ScAsS (space group P4/nmm), (100) surface, 5.5 Å film; DFT-r2SCAN; surface energy per unit area 1.21 J m-2